First-principles data

crystal & space group & case & theory & remark & result & lab value \\
\hline
ordered YHf$_{0.75}$Zr$_{0.25}$As & C2/m & - & PBEsol & - & volume 21.2 A^3/atom & - \\
Rh$_{5}$Ni & P4/mmm & uniaxial strain ε = +2% along [001] & PBEsol & - & minimum optical phonon frequency ω$_{min}$ at the Γ point (imaginary modes negative) 95.43 cm-1 & - \\
Lu$_{2}$CrO$_{6}$ & I-42m & under +4.5% shear between [110] and [001] & r2SCAN & - & elastic strain energy 2.159 meV atom⁻¹; shear stress 1.188 GPa & - \\
ZrGaZn$_{2}$ & I4/mmm & - & r2SCAN & - & volume 16.9 A^3/atom & - \\
IrAsO$_{4}$ & I4$_{1}$md & - & vdW-DF-cx & - & computed electronic band gap 0.00 eV & - \\
LaZr$_{3}$N$_{4}$ & Pm-3m & - & N12-SX & - & computed electronic band gap 0.00 eV & - \\
ordered Mg$_{0.5}$Hg$_{0.5}$Te & P-4m2 & - & B3LYP+SOC & - & computed minimum vertical band gap 1.224 eV & - \\
ordered LuSi$_{0.5}$Ge$_{0.5}$S & P-4m2 & - & HSE06 & - & DOS near E$_{F}$ (about ±0.4 eV) 0.200 states/eV per atom; highest zone-center phonon frequency of the computed cell 322.4 cm-1 & - \\
NbC & Cmcm & - & RPA@r2SCAN & - & E$_{f}$ -0.26 eV per atom & NbC (Fm-3m): formation enthalpy = -138 kJ/mol (298 K) \\
palmierite-type Ba$_{3}$Nb$_{2}$O$_{8}$ & - & - & DSH & - & computed electronic band gap 7.60 eV & - \\
YZr$_{2}$Pt$_{2}$Rh & I4mm & - & PBEsol & - & computed electronic band gap 0.00 eV & - \\
Lu$_{3}$InC$_{2}$F$_{4}$ & Cm & - & r2SCAN & without LO-TO splitting & maximum zone-center phonon frequency (no LO-TO splitting) 602 cm-1 & - \\
TiSiC2 & R3m & +1% biaxial strain in the (0001) plane & SCAN+rVV10 & - & computed electronic band gap 1.31 eV & - \\
Ba$_{3}$Pd$_{3}$Zn$_{3}$CdSi$_{2}$ & Cm & - & rev-vdW-DF2 & - & DOS near E$_{F}$ (about ±0.4 eV) 0.573 states/eV per atom & - \\
LaInZnSn & Pmmm & - & HSE06 & doubtful: it includes the strain energy of another functional's geometry & E$_{f}$ -0.51 eV per atom & - \\
Ga3NAs2 & Pmm2 & - & HSE06 & - & computed electronic band gap 0.00 eV & - \\
Cu$_{4}$InSn & F-43m & - & r2SCAN & - & DOS near E$_{F}$ (about ±0.2 eV) 0.230 states/eV per atom; orientationally averaged unscreened plasma frequency 6.322 eV; orientation-averaged ρλ product 13.20 10⁻¹⁶ Ω m² & - \\
Ga2AlAs2P & Cm & - & r2SCAN & - & mean nearest-neighbour (NN) distance of phosphorus for a coordination number of 4 2.379 Å; mean nearest-neighbour (NN) distance of arsenic for a coordination number of 4 2.448 Å & - \\
VHfS$_{3}$Se & P3m1 & - & r2SCAN+rVV10 & - & lattice parameter along the a axis 3.508 Å; length of lattice vector c 11.78 Å; density 5.352 g/cm3; mean nearest-neighbour distance 2.478 Å & - \\
Cd6HfO8 & Fm-3m & - & r2SCAN & doubtful & mean electronic dielectric constant ε$_{∞}$ 4.946; long-wavelength index of refraction (isotropic average) 2.224 & - \\
SeTe$_{2}$ & P1 & - & LDA & - & minimum optical phonon frequency ω$_{min}$ at the Γ point (imaginary modes negative) 52.50 cm-1 & - \\
3R-MoS2 & R3m & -1.6% biaxial strain in the (0001) plane & B1WC & - & computed minimum vertical band gap 2.695 eV & - \\
ordered Zr$_{1.5}$Ti$_{0.5}$NbN$_{3}$ & P3m1 & - & PBEsol & - & K$_{0}$ 289 GPa & - \\
LiInTe2 & P-3m1 & - & LDA & - & minimum optical phonon frequency ω$_{min}$ at the Γ point (imaginary modes negative) 89.51 cm-1 & - \\